Calculated properties

## GeSi3 (I-42d), +3% uniaxial strain along [100], other dimensions held
GFN1-xTB (tight binding) results
strain energy Es: 7.509 meV atom⁻¹
applied uniaxial stress (σ > 0 for tension): 3.471 GPa

## Sn₂O₃ (ditin trioxide) (R3̄), -1.2% biaxial strain parallel to (0001)
r²SCAN+rVV10 results
strain energy Es: 3.069 meV atom⁻¹
⟨σ∥⟩ (tension positive): -2.466 GPa

## MgGeN₂ (magnesium germanium nitride) (R3̄m), -2% biaxial strain parallel to (101̄0)
r2SCAN meta-GGA results
strain energy Es: 12.70 meV atom⁻¹
⟨σ∥⟩ (tension positive): -10.69 GPa

## orthorhombic lanthanum gallium oxide (Pnma), under +1.2% shear between [100] and [010]
DFT (PBEsol) results
strain energy Es: 0.504 meV atom⁻¹
shear stress: 1.147 GPa

## Li₆S₂Se (I4/mmm), +1.5% biaxial strain parallel to (001)
DFT (PBEsol) results
strain energy Es: 1.945 meV atom⁻¹
⟨σ∥⟩ (tension positive): 1.285 GPa

## Pb4CdS3Se2 (I4mm), +2.25% biaxial strain in the (110) plane
MACE-MPA-0 (machine-learned potential) results
strain energy Es: 8.441 meV atom⁻¹
⟨σ∥⟩ (tension positive): 1.998 GPa

## AlBN₂ (P4̄m2), under +0.75% shear between [100] and [001]
PET-MAD-S 1.6 (machine-learned potential) results
strain energy Es: 0.315 meV atom⁻¹
shear stress: 1.710 GPa

## TiAg (Pmma), +1.2% biaxial strain parallel to (010)
r2SCAN meta-GGA results
remark: doubtful
strain energy Es: 2.033 meV atom⁻¹

## AlN (aluminium nitride) (R3m), uniaxially strained by +0.8% along [0001]
r2SCAN meta-GGA results
strain energy Es: 0.846 meV atom⁻¹
applied uniaxial stress (σ > 0 for tension): 3.353 GPa

## In₅P₄Sb (Imm2), under biaxial strain of -3.6% in the (100) plane, other dimensions fixed
GFN1-xTB (tight binding) results
strain energy Es: 34.36 meV atom⁻¹
⟨σ∥⟩ (tension positive): -5.817 GPa

## HfZrSnS₆ (Cm), under biaxial strain of +2% in the (001) plane, other dimensions fixed
r²SCAN+D3(BJ) results
strain energy Es: 9.159 meV atom⁻¹
⟨σ∥⟩ (tension positive): 3.076 GPa

## InBN₂ (P4̄m2), +1.5% biaxial strain parallel to (110)
PBEsol+D3 results
strain energy Es: 4.675 meV atom⁻¹
⟨σ∥⟩ (tension positive): 5.228 GPa